When the reaction C4H12NOSi* + H2 → C4H13NOSi + H* at a full inhibitor layer of bis(dimethylamino)dimethylsilane (bound by SiMe2(NMe2)2 + H* → SiC4H12N* + C2H7N; 2.0 per nm²) on amorphous MoO₃ with an OH density of 4.1 nm⁻², as a model of native Mo oxide (1.46 nm² surface unit cell) is calculated with r²SCAN+rVV10 (remark: one patch of a glass that a learned potential made), the length of the new H-Mo bond in the product is 1.70 Å. We ran r²SCAN+rVV10 on the reaction Ge-H* + MoOCl4 → Ge-(MoOCl4·H)* on Si₀.₅Ge₀.₅(100) surface with each dimer's Si bearing OH and its Ge bearing H, on alternate sides of the dimer row (1.22 nm² surface unit cell) (remark: one random arrangement of the alloy) and found that its length of the new H-Mo bond in the product is 1.65 Å and its length of the new O-Ge bond in the product is 1.88 Å. When the reaction Ge-H* + MoOCl4 → Ge-(MoOCl4·H)* on Ge(100)-(2×1), with one H on each dimer atom (1.28 nm² cell) is calculated with r²SCAN+rVV10, the length of the new H-Mo bond in the product is 1.65 Å and the length of the new O-Ge bond in the product is 1.85 Å.